## InN (P63mc) at a doping level of 2.0×10²¹ cm⁻³ (6.25% substitution of N by Te), ordered array of charge-neutral dopants, undoped r2SCAN cell parameters, dopant point group 3m
r²SCAN results
remark: not checked against measurements
mean nearest-neighbor distance of Te: 2.629 Å
shortest nearest-neighbor distance of Te: 2.611 Å
longest nearest-neighbor distance of Te: 2.683 Å
displacement of Te from the lattice site: 0.29 Å
mean nearest-neighbor distance of the replaced atom in the undoped host: 2.163 Å

## InN (P63mc) with Te on 1.39% of the N sites (4.5×10²⁰ cm⁻³), periodic array of neutral dopants, at the undoped r2SCAN lattice, site symmetry 3m
r²SCAN results
remark: not checked against measurements
mean nearest-neighbor distance of Te: 2.694 Å
shortest nearest-neighbor distance of Te: 2.685 Å
longest nearest-neighbor distance of Te: 2.720 Å
displacement of Te from the lattice site: 0.10 Å
mean nearest-neighbor distance of the replaced atom in the undoped host: 2.163 Å